DFT results

At the PBE level, beta-zirconium molybdate (+3% biaxial (010) strain at constant perpendicular cell length) shows an electron effective mass of 1.72 electron masses. At the PBE+U level, Li5NiF8 (space group C2/m) shows a lattice constant a of 10.04 Å, a lattice constant b of 5.803 Å, a lattice constant c of 5.929 Å and a β of the conventional cell of 124.2 °. According to SCAN, orthorhombic AlGaInAs3 (space group Pmm2) has a calculated band gap of 0.72 eV. According to GW (G₀W₀@PBEsol), wurtzite GaN (space group P63mc) has a calculated band gap of 3.13 eV. Measurements on it find a band gap of 3.42 eV (wurtzite, 300 K). According to PBE, orthorhombic PdPtGeSi (space group Pmc2_1) has a formation energy of -0.51 eV per atom. According to PBEsol, trigonal ZnMgSbI (space group P3m1) has a formation energy of -0.25 eV per atom. According to PBEsol, HgZnSeTe (space group P2) (+1.5% biaxial strain in the (001) plane) has an energy relative to the unstrained cell of 2.165 meV/atom and a mean in-plane stress, positive in tension of 0.895 GPa. According to PBEsol, tetragonal InAuTe2 (space group I4/mcm) (remark: doubtful: it includes the strain energy of another functional's geometry) has a formation energy of 0.16 eV per atom. According to LDA, GaAl4P5 (space group Imm2) (+1% uniaxial strain along [010]) has an electron effective mass of 0.33 electron masses. At the rev-vdW-DF2 level, PbSiSb2 (space group R3m) (at 4 GPa) shows a change in volume of -20.34 %. According to PET-OMAD-S (machine-learned potential), tetragonal silicon disulfide (space group I-42d) ((001) in-plane biaxial strain of +0.8%) has a lowest optical phonon at the zone centre (negative if imaginary) of 110.2 cm⁻¹. At the PBEsol level, tetragonal Zn3PtSe3Te (space group P4/mmm) (remark: doubtful) shows a density of states within about 0.2 eV of the Fermi level of 0.266 states/eV per atom. According to PBEsol, cubic PtCsRbI6 (space group F-43m) (remark: doubtful) has a hole mass (harmonic mean over directions) of 0.747 m_e. According to PBE, rhombohedral ZrAl2SrO6 (space group R32) has a density of 5.186 g/cm³, a mean distance to the nearest neighbour of 1.976 Å, a lattice constant a of 5.311 Å, a lattice constant c of 12.93 Å and a mean distance from the Sr site to its 12 nearest neighbours of 2.681 Å. At the HSE03 level, tetragonal ScGaInN3 (space group I4mm) shows a calculated band gap of 0.99 eV. At the PBE level, monoclinic ordered ZnSe0.75Te0.25 (space group Cm) (uniaxial strain ∥ [010]: +3%) shows a lattice constant a of 13.67 Å, a lattice constant b of 4.266 Å, a lattice constant c of 7.082 Å, a density of 5.128 g/cm³, a mean distance to the nearest neighbour of 2.505 Å and a shortest distance from Te to its first shell of neighbours of 2.635 Å. According to MACE-MPA-0 (machine-learned potential), orthorhombic Ni4Pt2FeCo (space group Pmmm) ((001) in-plane biaxial strain of +0.8%) has an energy relative to the unstrained cell of 1.340 meV/atom and a mean in-plane stress, positive in tension of 2.124 GPa. At the SevenNet-0 (machine-learned potential) level, tetragonal Ni2Pt3Fe5 (space group P4/mmm) ((100) in-plane biaxial strain of -1.5%) shows a volume of 12.7 Å³ per atom. At the PET-MAD-S 1.6 (machine-learned potential) level, trigonal MoW2Ta2N5 (space group P3m1) shows a bulk modulus of 288 GPa. At the PET-MAD-S 1.6 (machine-learned potential) level, orthorhombic AuPd2 (space group Immm) (under +6.75% shear between [100] and [010]) (remark: without LO-TO splitting) shows a highest zone-center phonon of 183 cm⁻¹. At the MACE-MPA-0 (machine-learned potential) level, trigonal Ga3AlCu4O8 (space group P-3m1) shows a volume of 11.2 Å³ per atom. According to GW (G₀W₀@PBE), orthorhombic SiCO4 (space group Cmmm) (at 2 GPa) has a calculated smallest direct gap of 3.998 eV. At the r2SCAN level, trigonal lanthanum yttrium oxide (space group P-3m1) shows a volume of 15.0 Å³ per atom. According to r2SCAN, rhombohedral AlGaO3 (space group R3c) has a volume of 9.0 Å³ per atom.